First-principles data

When gaseous BH (name: boron monohydride) is calculated with CCSD(T)//ωB97X-D3(BJ) (remark: not checked against measurements; more diffuse functions might bind the anion more), the EA_ad is 0.10 eV and the E(neutral) − E(anion) at the anion's equilibrium geometry is 0.09 eV.